Computed values

Sc3P2S (P63/mmc), element: S by r2SCAN, with a core hole => mean S 2p3/2 BE (with core hole) 162.46 eV, range of S 2p3/2 core-level binding energies across sites 0.00 eV